Relaxed structures from a DFT study of SiH3SiH2SiH2 adsorbed on Ru/Si-terminated CsCl-type RuSi(110) precovered with 12.3 F per nm²

They can include metastable forms and reference structures, such as a clean host or a free molecule. Learned potentials proposed many of the starting structures, and made any amorphous part.

A slab (F12H7Ru32Si35), relaxed in rev-vdW-DF2 with the first 32 atoms held:
86
Lattice="10.1525 0 0 -3.3842 9.5719 0 0 0 25" pbc="T T F"
Ru 0.846 1.196 6
Si 3.384 1.196 6
Ru 5.922 1.196 6
Si 8.46 1.196 6
Si 0 3.59 6
Ru 2.538 3.59 6
Si 5.076 3.59 6
Ru 7.614 3.59 6
Ru -0.846 5.982 6
Si 1.692 5.982 6
Ru 4.23 5.982 6
Si 6.768 5.982 6
Si -1.692 8.375 6
Ru 0.846 8.375 6
Si 3.384 8.375 6
Ru 5.922 8.375 6
Si 0 0 8.072
Ru 2.538 0 8.072
Si 5.076 0 8.072
Ru 7.614 0 8.072
Ru -0.846 2.393 8.072
Si 1.692 2.393 8.072
Ru 4.23 2.393 8.072
Si 6.768 2.393 8.072
Si -1.692 4.786 8.072
Ru 0.846 4.786 8.072
Si 3.384 4.786 8.072
Ru 5.922 4.786 8.072
Ru -2.538 7.179 8.072
Si 0 7.179 8.072
Ru 2.538 7.179 8.072
Si 5.076 7.179 8.072
Ru 4.215 5.998 10.003
Ru 0.871 8.432 10.044
Ru 5.972 8.406 10.038
Ru 0.998 1.171 10.141
Ru 5.958 1.262 10.069
Si -0.046 3.542 10.129
Ru 2.489 3.593 10.062
Si 1.695 5.861 10.136
Ru -0.822 6.001 10.057
Si -1.691 8.403 10.143
Si 8.471 1.055 10.158
Si 4.997 3.659 10.22
Ru 7.522 3.736 10.236
Si 6.686 6.06 10.186
Si 3.359 8.314 10.191
Si 3.463 1.179 10.291
Si 0.161 7.208 11.928
Ru 2.543 6.905 12.025
Si 6.996 2.097 12.065
Ru 9.336 2.243 12.062
Ru 4.212 2.524 12.088
Ru -2.522 7.247 12.149
Ru 4.142 9.365 12.077
Si 1.729 2.477 12.163
Ru 5.693 5.008 12.228
Ru 0.583 4.694 12.264
Si 8.342 4.822 12.263
Ru -0.628 9.422 12.384
Si 6.646 9.504 12.555
F 6.165 2.404 13.459
F 1.86 1.563 13.616
Si 5.829 6.909 13.603
F 7.583 4.462 13.727
H -2.028 6.658 13.661
H 9.19 2.344 13.843
H 2.159 7.205 13.774
F 4.601 7.999 13.819
F 6.014 0.012 13.865
Si 4.402 0.219 14.124
F 3.261 3.619 14.056
Si 0.936 6.186 14.115
Si -0.891 7.784 14.163
F 6.636 9.569 14.212
Si 0.002 3.591 14.341
Si 4.465 4.701 14.27
F 4.276 1.541 15.01
F 3.675 5.807 15.139
H 1.013 2.943 15.207
F 6.256 6.771 15.152
H -0.936 4.269 15.28
F 5.406 4.038 15.372
H -1.54 8.165 15.445
F 0.958 8.739 15.4
H 1.259 5.813 15.527

A slab (F12H7Ru32Si35), relaxed in rev-vdW-DF2 with the first 32 atoms held:
86
Lattice="10.1525 0 0 -3.3842 9.5719 0 0 0 25" pbc="T T F"
Ru 0.846 1.196 6
Si 3.384 1.196 6
Ru 5.922 1.196 6
Si 8.46 1.196 6
Si 0 3.59 6
Ru 2.538 3.59 6
Si 5.076 3.59 6
Ru 7.614 3.59 6
Ru -0.846 5.982 6
Si 1.692 5.982 6
Ru 4.23 5.982 6
Si 6.768 5.982 6
Si -1.692 8.375 6
Ru 0.846 8.375 6
Si 3.384 8.375 6
Ru 5.922 8.375 6
Si 0 0 8.072
Ru 2.538 0 8.072
Si 5.076 0 8.072
Ru 7.614 0 8.072
Ru -0.846 2.393 8.072
Si 1.692 2.393 8.072
Ru 4.23 2.393 8.072
Si 6.768 2.393 8.072
Si -1.692 4.786 8.072
Ru 0.846 4.786 8.072
Si 3.384 4.786 8.072
Ru 5.922 4.786 8.072
Ru -2.538 7.179 8.072
Si 0 7.179 8.072
Ru 2.538 7.179 8.072
Si 5.076 7.179 8.072
Ru 5.959 1.168 9.998
Si 5.122 3.583 10.04
Ru 7.637 3.595 10.032
Ru 4.182 5.995 10.023
Ru 0.803 1.162 10.09
Si 3.348 1.186 10.087
Si 8.404 1.214 10.116
Ru 2.468 3.613 10.099
Si 1.739 5.977 10.1
Si 6.743 5.97 10.106
Ru 5.865 8.431 10.145
Ru -0.732 5.985 10.171
Ru 0.894 8.332 10.151
Si -1.667 8.408 10.291
Si 0.029 3.624 10.359
Si 3.397 8.388 10.42
Ru 4.338 2.319 11.912
Ru 2.68 0.228 12.044
Si 3.453 4.642 12.044
Ru 5.807 4.838 11.971
Ru 7.528 6.983 11.969
Si 9.888 0.123 12.098
Si 0.356 7.045 12.108
Ru 9.184 2.393 12.199
Si 6.779 2.642 12.309
Ru 7.296 0.239 12.473
Ru 2.848 6.985 12.497
Ru 1.02 4.66 12.585
F -2.622 9.159 13.313
F -0.65 7.474 13.365
F 8.106 5.449 13.549
Si 5.262 0.937 13.631
Si 4.891 6.257 13.622
F 1.997 1.602 13.816
F 6.629 3.513 13.823
Si -1.126 4.083 13.763
H 0.283 5.269 13.938
F 6.199 7.255 13.86
F 0.634 9.448 13.915
Si 1.923 3.185 14.221
Si 8.61 1.205 14.305
Si 3.495 8.449 14.364
Si 1.781 6.271 14.486
F 3.463 3.394 14.651
H 9.657 0.465 15.06
F 5.35 1.562 15.105
F 4.895 5.553 15.063
H 0.668 6.951 15.197
H 7.786 1.883 15.338
H 4.581 8.028 15.307
F -1.193 4.099 15.362
H 2.443 8.726 15.401
H 2.516 5.527 15.541
F 1.184 3.09 15.637

A slab (F12H7Ru32Si35), relaxed in rev-vdW-DF2 with the first 32 atoms held:
86
Lattice="10.1525 0 0 -3.3842 9.5719 0 0 0 25" pbc="T T F"
Ru 0.846 1.196 6
Si 3.384 1.196 6
Ru 5.922 1.196 6
Si 8.46 1.196 6
Si 0 3.59 6
Ru 2.538 3.59 6
Si 5.076 3.59 6
Ru 7.614 3.59 6
Ru -0.846 5.982 6
Si 1.692 5.982 6
Ru 4.23 5.982 6
Si 6.768 5.982 6
Si -1.692 8.375 6
Ru 0.846 8.375 6
Si 3.384 8.375 6
Ru 5.922 8.375 6
Si 0 0 8.072
Ru 2.538 0 8.072
Si 5.076 0 8.072
Ru 7.614 0 8.072
Ru -0.846 2.393 8.072
Si 1.692 2.393 8.072
Ru 4.23 2.393 8.072
Si 6.768 2.393 8.072
Si -1.692 4.786 8.072
Ru 0.846 4.786 8.072
Si 3.384 4.786 8.072
Ru 5.922 4.786 8.072
Ru -2.538 7.179 8.072
Si 0 7.179 8.072
Ru 2.538 7.179 8.072
Si 5.076 7.179 8.072
Ru 4.193 6.002 9.996
Ru 5.975 8.392 10.033
Ru 1 1.188 10.148
Ru 5.956 1.246 10.06
Ru 2.484 3.588 10.084
Si 4.99 3.649 10.137
Ru -0.828 5.993 10.063
Si -1.707 8.415 10.143
Ru 0.851 8.425 10.053
Si 8.486 1.057 10.155
Si -0.031 3.533 10.153
Ru 7.599 3.681 10.174
Si 1.695 5.853 10.153
Si 6.688 6.032 10.185
Si 3.335 8.298 10.196
Si 3.451 1.167 10.292
Si 0.08 7.236 11.927
Ru 2.438 6.954 12.049
Si 7.015 2.073 12.053
Ru 9.352 2.235 12.085
Ru 4.294 2.56 12.118
Ru 5.769 4.936 12.064
Ru 4.158 9.344 12.06
Ru -2.513 7.249 12.168
Si 1.87 2.571 12.318
Ru 0.548 4.699 12.312
Si 8.3 4.812 12.258
Ru -0.675 9.472 12.404
Si 6.656 9.508 12.608
F 6.28 2.341 13.503
Si 5.835 6.828 13.58
F 1.801 1.581 13.73
F 7.528 4.476 13.725
F 3.673 5.529 13.75
H -2.056 6.673 13.692
F 4.575 7.891 13.749
H 9.033 2.348 13.819
H 2.013 7.323 13.771
F 2.584 9.558 13.897
Si 4.367 0.283 14.123
Si 3.939 3.898 14.104
Si 0.871 6.225 14.148
Si -0.931 7.824 14.198
F 6.563 9.522 14.264
Si -0.128 3.568 14.361
F 4.307 1.619 15.037
F 5.22 4.08 15.048
F 6.109 6.589 15.134
F 2.774 3.738 15.192
H 0.719 2.786 15.277
H -1.04 4.327 15.269
F 0.842 8.843 15.43
H 1.354 5.899 15.527
H -1.63 8.197 15.456

A slab (F12H7Ru32Si35), relaxed in rev-vdW-DF2 with the first 32 atoms held:
86
Lattice="10.1525 0 0 -3.3842 9.5719 0 0 0 25" pbc="T T F"
Ru 0.846 1.196 6
Si 3.384 1.196 6
Ru 5.922 1.196 6
Si 8.46 1.196 6
Si 0 3.59 6
Ru 2.538 3.59 6
Si 5.076 3.59 6
Ru 7.614 3.59 6
Ru -0.846 5.982 6
Si 1.692 5.982 6
Ru 4.23 5.982 6
Si 6.768 5.982 6
Si -1.692 8.375 6
Ru 0.846 8.375 6
Si 3.384 8.375 6
Ru 5.922 8.375 6
Si 0 0 8.072
Ru 2.538 0 8.072
Si 5.076 0 8.072
Ru 7.614 0 8.072
Ru -0.846 2.393 8.072
Si 1.692 2.393 8.072
Ru 4.23 2.393 8.072
Si 6.768 2.393 8.072
Si -1.692 4.786 8.072
Ru 0.846 4.786 8.072
Si 3.384 4.786 8.072
Ru 5.922 4.786 8.072
Ru -2.538 7.179 8.072
Si 0 7.179 8.072
Ru 2.538 7.179 8.072
Si 5.076 7.179 8.072
Ru 2.55 3.587 9.976
Ru -0.862 5.991 10.009
Ru 4.27 6.046 9.99
Ru 6 1.16 10.095
Si 8.463 1.2 10.135
Ru 0.771 1.258 10.108
Ru 7.643 3.542 10.063
Si 5.04 3.703 10.107
Ru 0.832 8.351 10.076
Ru 5.977 8.375 10.071
Si 3.412 1.138 10.212
Si 1.724 5.925 10.214
Si 6.822 5.942 10.227
Si -1.666 8.342 10.183
Si 3.363 8.396 10.21
Si 0.004 3.65 10.27
Ru 4.272 2.469 11.883
Ru 5.833 4.829 12.023
Ru 0.654 4.949 12.143
Si 6.779 9.445 12.054
Si 6.673 2.257 12.221
Ru 2.668 7.058 12.181
Ru -1.022 9.561 12.197
Ru -2.383 7.034 12.26
Ru 4.384 9.52 12.272
Ru 9.203 2.533 12.411
Si 0.144 7.226 12.479
Si 5.099 7.07 12.698
F 2.434 3.248 12.828
Si 1.323 1.985 13.088
Si 8.345 4.79 13.291
F 4.347 0.194 13.493
Si 2.386 8.891 13.565
F 5.753 2.244 13.671
H 4.665 9.226 13.883
H -0.701 2.947 13.965
F 6.864 4.459 14.047
H -2.446 7.051 14.009
F 0.316 7.252 14.148
Si 2.803 5.77 14.209
F 3.99 4.656 14.257
F 5.271 7.056 14.343
Si -2.066 8.663 14.279
Si 8.481 1.288 14.357
F 1.464 4.837 14.424
F 1.546 1.989 14.705
F -1.098 5.06 14.733
F 2.599 9.04 15.145
H 7.39 1.88 15.169
H -0.906 8.665 15.211
F 2.898 6.446 15.652
Si 6.466 9.559 15.729
H 5.603 8.527 16.368
H 0.434 0.773 16.759

A slab (F12Ru32Si32), relaxed in rev-vdW-DF2 with the first 32 atoms held:
76
Lattice="10.1525 0 0 -3.3842 9.5719 0 0 0 25" pbc="T T F"
Ru 0.846 1.196 6
Si 3.384 1.196 6
Ru 5.922 1.196 6
Si 8.46 1.196 6
Si 0 3.59 6
Ru 2.538 3.59 6
Si 5.076 3.59 6
Ru 7.614 3.59 6
Ru -0.846 5.982 6
Si 1.692 5.982 6
Ru 4.23 5.982 6
Si 6.768 5.982 6
Si -1.692 8.375 6
Ru 0.846 8.375 6
Si 3.384 8.375 6
Ru 5.922 8.375 6
Si 0 0 8.072
Ru 2.538 0 8.072
Si 5.076 0 8.072
Ru 7.614 0 8.072
Ru -0.846 2.393 8.072
Si 1.692 2.393 8.072
Ru 4.23 2.393 8.072
Si 6.768 2.393 8.072
Si -1.692 4.786 8.072
Ru 0.846 4.786 8.072
Si 3.384 4.786 8.072
Ru 5.922 4.786 8.072
Ru -2.538 7.179 8.072
Si 0 7.179 8.072
Ru 2.538 7.179 8.072
Si 5.076 7.179 8.072
Ru 5.914 1.205 9.975
Ru 2.552 3.6 10.019
Ru 7.633 3.614 9.992
Ru 4.229 5.955 10
Ru 0.836 1.196 10.115
Si 3.397 1.172 10.1
Si 8.403 1.213 10.059
Si 5.124 3.554 10.138
Si 6.746 5.951 10.149
Ru 0.843 8.35 10.122
Ru 5.933 8.418 10.095
Ru -0.776 6.005 10.164
Si 1.715 5.966 10.15
Si 3.4 8.367 10.222
Si 0.074 3.612 10.254
Si -1.692 8.371 10.306
Ru 4.251 2.295 11.98
Ru 7.447 7.015 12.033
Ru 7.422 0.149 12.092
Ru 2.67 0.193 12.052
Si 9.811 0.295 12.086
Ru 9.053 2.575 12.056
Si 3.4 4.668 12.059
Ru 5.823 4.798 12.07
Ru 2.733 7.144 12.166
Ru 0.94 4.596 12.307
Si 0.378 6.878 12.261
Si 6.673 2.396 12.742
F 0.684 0.019 13.379
Si 4.643 6.485 13.447
F -0.605 7.627 13.404
Si -0.96 4.344 13.678
F 7.951 5.484 13.67
Si 2.482 8.865 13.741
F 5.909 7.531 13.765
F 4.41 0.051 13.93
F 3.199 2.611 14.102
F 6.455 2.675 14.344
Si 1.782 3.473 14.275
F 0.883 2.262 14.828
F 4.485 5.859 14.914
F -0.99 4.104 15.257
F 3 8.828 15.253
F 2.095 4.408 15.523
